DFT results

Calculations on Ga₃₃Co₃₄Zr₃ (P4/m) with r2SCAN yield a crystallographic density Dx of 8.94 g/cm^3, a signed distance to the hull of all other phases (positive above) of 49 meV per atom, an E_coh per atom of 4.07 eV atom⁻¹ and a density of states at the Fermi level of 0.29 per eV per atom.
With r2SCAN+rVV10, we obtain for MoTi₃Te₃O₂F₁₆ (P1) a crystallographic density Dx of 4.01 g/cm^3, a signed distance to the hull of all other phases (positive above) of 12 meV per atom and an E_coh per atom of 4.83 eV atom⁻¹.
With r2SCAN, we obtain for LaMg2P2 (P-3m1) a crystallographic density Dx of 3.71 g/cm^3, a signed distance to the hull of all other phases (positive above) of -12 meV per atom, an E_coh per atom of 3.98 eV atom⁻¹ and a density of states at the Fermi level of 0.33 per eV per atom.
Calculations on Hf₅Zn₂N₄ (P6₃/mmc) with r2SCAN yield a crystallographic density Dx of 12.20 g/cm^3, a signed distance to the hull of all other phases (positive above) of 86 meV per atom, an E_coh per atom of 6.29 eV atom⁻¹ and a density of states at the Fermi level of 0.18 per eV per atom.
With r2SCAN, we obtain for Zr₃HfO₈ (P1̄) a crystallographic density Dx of 6.85 g/cm^3, a signed distance to the hull of all other phases (positive above) of 1 meV per atom and an E_coh per atom of 7.60 eV atom⁻¹.
With r2SCAN+rVV10, we obtain for PtGeSbS₄Cl₃ (P1̄) a crystallographic density Dx of 4.29 g/cm^3, a signed distance to the hull of all other phases (positive above) of 31 meV per atom and an E_coh per atom of 3.57 eV atom⁻¹.
Calculations on Cu₂₄Sr₇LiO₃₂ (Cmm2) with r2SCAN+U yield a crystallographic density Dx of 5.25 g/cm^3, a signed distance to the hull of all other phases (positive above) of 46 meV per atom and a density of states at the Fermi level of 0.06 per eV per atom.
With r2SCAN+rVV10, we obtain for Sn₄Sc₁₈N₁₇ (R3̄m) a crystallographic density Dx of 4.96 g/cm^3, a signed distance to the hull of all other phases (positive above) of 24 meV per atom, an E_coh per atom of 6.38 eV atom⁻¹ and a density of states at the Fermi level of 0.16 per eV per atom.